When the (100) surface of SrMgPt2Zn (I-4m2) (8.3 Å film) is calculated with DFT-PBEsol, the surface energy is 1.12 J/m².